the (10-11) B$_3$Ir$_2$ surface [P6$_3$/mmc, hexagonal] (B-terminated, with B and IrB beneath) was studied in r2SCAN, where its Δz of surface B (positive away from the slab center) equals -0.27 Å.
The (110) facet of cubic Ba2CoMoO6 [Fm-3m] (terminated by 2 O over Ba2CoMoO2) was studied in r²SCAN+U, where its Δz of surface O (positive away from the slab center) equals -0.09 Å.
The (010) surface of BaGe [Cmcm] (ending in Ba over Ge) was studied in r2SCAN, where its Δz of surface Ba (positive away from the slab center) equals -0.01 Å.
Within r2SCAN, the (010) surface of EuPdTl2 [Cmcm] (ending in Eu over 2 Tl) is found to have a Δz of surface Eu (positive away from the slab center) of -0.32 Å.
Within r2SCAN, the (110) surface of Mo [Im-3m] (ending in Mo over Mo) is found to have a Δz of surface Mo (positive away from the slab center) of -0.09 Å.
the (021) CrB-type NiZr surface (Ni-terminated, with Zr beneath) was studied in r2SCAN, where its Δz of surface Ni (positive away from the slab center) equals -0.14 Å.
the (100) Al$_3$Co surface [Pnma, orthorhombic] (Al-terminated, with Co beneath) was studied in r2SCAN, where its Δz of surface Al (positive away from the slab center) equals -0.21 Å.
The (100) surface of CsSbS2 [P21/c] (ending in Cs over S) was studied in r²SCAN+rVV10, where its Δz of surface Cs (positive away from the slab center) equals -0.12 Å.
The (100) surface of AgTeO2(NO3) [Pbcn] (ending in O over O and AgTeON) was studied in r2SCAN, where its Δz of surface O (positive away from the slab center) equals 0.07 Å.
Within r2SCAN, the (110) cubic perovskite CsF$_3$Yb surface [Pm-3m, cubic] (terminated by half a layer of F, with CsYbF beneath) is found to have a Δz of surface F (positive away from the slab center) of -0.28 Å.
Within r2SCAN, the (100) BaSnSr surface [Pnma, orthorhombic] (Ba-terminated, with Sr beneath) is found to have a Δz of surface Ba (positive away from the slab center) of -0.32 Å.
the (001) NdSbSc surface [I4/mmm, tetragonal] (Nd-terminated, with Sb beneath) was studied in r²SCAN+rVV10, where its Δz of surface Nd (positive away from the slab center) equals -0.15 Å.
The (0001) surface of SmPdSb [P63/mmc] (ending in half a plane of Sm over PdSb) was studied in r2SCAN, where its Δz of surface Sm (positive away from the slab center) equals -0.45 Å.
The (101) surface of LuCu2 [Imma] (ending in 2 Cu over Lu) was studied in r2SCAN, where its Δz of surface Cu (positive away from the slab center) equals -0.08 Å.
The (10-2) surface of NbS3-I [P-1] (ending in S over half a plane of S, S, S, half a plane of Nb, S, S, S, half a plane of S and S) was studied in r²SCAN+rVV10, where its Δz of surface S (positive away from the slab center) equals -0.20 Å.
the (0001) Mg$_2$Ni$_3$Si Laves phase surface (terminated by half a layer of Si, with Mg beneath) was studied in r2SCAN, where its Δz of surface Si (positive away from the slab center) equals -0.13 Å.